Computed values

compound & system & theory & result \\
\hline
solid Zr(C17H16)(Me)2 (C17H16 has SMILES CC(C)(c1ccc[cH-]1)c1cc[c-]2ccccc12) & molecular crystal, space group P-1, 2 formula units per primitive cell & rev-vdW-DF2 & mean Zr-C bond length 2.489 Å; shortest intermolecular C-H contact 2.57 Å; shortest intermolecular H-H contact 2.15 Å; shortest intermolecular C-C contact 3.42 Å \\
solid Zr(C5Me5)(BH4)3 & molecular crystal, space group P-1, 2 formula units per primitive cell & rev-vdW-DF2 & mean Zr-C bond length 2.514 Å; mean Zr-B bond length 2.365 Å; shortest intermolecular B-H contact 2.88 Å; shortest intermolecular H-H contact 2.18 Å; shortest intermolecular C-H contact 2.90 Å \\
solid Zr(C13H19)(C7H7) (C13H19 has SMILES C=C(C)[CH-]C1=CCC2CC1C2(C)C, C7H7 has SMILES C1=CC=C[CH-]C=C1) & P212121 molecular crystal, primitive cell of 4 formula units & rev-vdW-DF2 & mean Zr-C bond length 2.438 Å; shortest intermolecular H-H contact 2.14 Å; shortest intermolecular C-H contact 2.72 Å; shortest intermolecular C-C contact 3.44 Å; shortest intermolecular Zr-C contact 4.29 Å \\